crystal  symmetry  case  functional  remark  result
alpha-quartz SiO2  P3_221  carbon-fluorine pair (CSi–FO), total magnetization (μB): 0 for q = +1, 1 for q = 0, metastable minimum for q = +1  HISS  it has rearranged away from the named sites; this method missed its lab check  trap level Et − Ev (+1/0) 5.63 eV; donor ionization energy (+1/0) 3.34 eV
alpha-BeO  -  iridium-on-beryllium substitution (IrBe)  HSE  spin-orbit coupling matters here, and is left out; less sure for a partly filled d or f shell; an unsure finite-size correction; the host's gap may be too narrow  trap level Et − Ev (-3/-5) 8.32 eV; trap depth Ec − Et (-3/-5) 1.25 eV
wurtzite GaN  P6_3mc  arsenic-nitrogen pair (As_N–N_i), total magnetization (μB): 0 for q = +1, 1 for q = 0, metastable minimum for q = +1  HSE  the pair isn't bound at some charges  trap level Et − Ev (+1/0) 1.49 eV; donor ionization energy (+1/0) 1.72 eV
ZrSiO4  I4_1/amd  phosphorus-on-silicon substitution (PSi), total magnetization (μB): 1 for q = -2, 0 for q = -3, metastable minimum for q = -2  r²SCAN  it has rearranged away from the named sites; one charge is never the lowest (negative U); this method missed its lab check  trap level Et − Ev (-2/-3) 4.20 eV; trap depth Ec − Et (-2/-3) 1.03 eV